Computed values

* amorphous In-Zn-O with In:Zn = 1:5, O atom (bonded to 1 In and 3 Zn; 3.53 Å from the defect) at an O vacancy (charge 0; the missing O was bonded to 1 In and 3 Zn; nearest metals Zn at 1.6 Å, Zn at 2.1 Å, Zn at 2.3 Å, In at 2.6 Å and Zn at 3.3 Å): LAK on r²SCAN geometries (remark: such values missed their lab check; a learned potential made the glass) ¹⁷O quadrupolar coupling constant C_Q -1.89 MHz